Calculated properties

With r²SCAN, we obtain for oxygen interstitial (O_i) in low-density amorphous InGaZnO$_{4}$, density 5.53 g/cc (charge -2, as an oxide ion, with O bonded to Zn at 1.96 Å, Zn at 1.97 Å, In at 2.10 Å, In at 2.25 Å) (remark: a learned potential made the glass) a highest harmonic wavenumber of the defect's atoms, with the host held of 546 cm-1 and a Bader charge of that O of -1.29 e.